First-principles data

With HSE06 hybrid DFT, we obtain for the ZrTl2F6 (10-10) surface (P-3m1) (5.3 Å thin film) a computed smallest valence-to-conduction band gap at the same k-point of 6.633 eV.

Calculations on the Co3RuNb2 (10-10) surface (P63/mmc) (12.4 Å thin film) with GGA-PBEsol yield a net magnetization of 0.01 μB/atom.

With r2SCAN meta-GGA, we obtain for a neutral selenium-on-platinum antisite defect (SePt) in PtTiS2Se2 (Pm) (relative to the pure elements, supercell of 24 atoms) (remark: doubtful: it includes the strain energy of another functional's geometry) an E_f of 2.26 eV.

Calculations on a neutral chlorine vacancy (VCl) in CuH3NCl (I213) (48-atom simulation cell) with r2SCAN+D3(BJ)-ATM yield a M_tot per cell of 1 μ_B and a maximum spin magnetic moment on a single atom of 0.129 μ_B.

Calculations on a (10-11) film of Cr2Rh2C (about 9 Å thick (on the ordered crystal's own axes), with Mo for the outermost Cr) with r2SCAN-L yield a work function φ of 4.39 eV.

Calculations on GaIrSrO6 (P312) with HSE06 hybrid DFT yield a D(E) averaged from about 0.4 eV below to about 0.4 eV above EF of 0.079 states/eV per atom.

Calculations on the CoAc4Cl5 (100) surface (Immm) (4.0 Å thin film) with GGA-PBEsol yield a D(E) averaged from about 0.2 eV below to about 0.2 eV above EF of 0.808 states/eV per atom.

With r2SCAN+rVV10, we obtain for a neutral niobium vacancy (VNb) in FeRu2Nb (P4/mmm) (relative to the pure elements, supercell of 32 atoms) an E_f of 3.25 eV.

Calculations on the MnLiF4 (010) surface (P21/c) (4.6 Å thin film) with r2SCAN+rVV10 yield a maximum spin magnetic moment on a single atom of 3.354 μ_B.

With r2SCAN+D3(BJ), we obtain for a two-dimensional structure of PtSnTiS6 (R3) (1 monolayer) (remark: doubtful) an IP of 6.81 eV.

Calculations on cadmium replacing gold (CdAu) (6-fold site) in AuScOSe (P21) (sublattice concentration 1/8) with HSE06 hybrid DFT (remark: doubtful) yield a computed maximum gap around the Fermi energy of 0.627 eV.

Calculations on YNa2KBr3Cl3 (P1) with SCAN (remark: doubtful) yield an electron band mass of 4.06 m_0.